DFT results

cubic SrTiO3 (Pm-3m) with Ge on 12.5% of the Ti sites (2.1×10²¹ cm⁻³), periodic array of neutral dopants, at the undoped r2SCAN lattice by DFT-r2SCAN (remark: not checked against measurements) => direction-averaged linear strain of the lattice at zero stress -0.332 %, linear lattice strain per unit dopant concentration -1.58 Å^3, computed energy gap change attributable purely to doping-induced lattice strain 0.022 eV